First-principles data

SnWO5 [Amm2]; DFT (LDA); volume 13.8 Å³ per atom